Compound	System	Method	Remark	Lower bound on log10 of the ratio of uptake rates, W(110) to Si3N4, at 400 °C	Lower bound on log10 of the ratio of uptake rates, W(110) to Si3N4, at 550 °C	Upper limit of log10 of the uptake rate on W(110) over that on Si3N4 at 400 °C	Upper limit of log10 of the uptake rate on W(110) over that on Si3N4 at 550 °C
bare W(110) versus amorphous Si3N4 with 4.3 NH2 and 4.3 NH per nm²	initial uptake of MoCl5 after the inhibitor benzaldehyde (100 Pa; a full layer wherever it stays), precursor at 10 Pa	transition-state theory on optB88-vdW//r2SCAN+rVV10 (no better than guessing on published processes)	r2SCAN+rVV10 missed its lab check on sticking probabilities; first steps on ideal surfaces, not a film's selectivity; one patch of a glass that a learned potential made; the limits are for a further step that takes 1 s or no time; the slab has a lower form; this approach missed its lab check on selectivity; uptake on Si3N4 may be too high; uptake on W(110) may be too high	-3.8	-5.9	-0.2	-0.4